DFT results

[PBEsol] Ag3Pd (space group I4/mmm) (remark: without LO-TO splitting): ω_max(Γ) = 194 cm⁻¹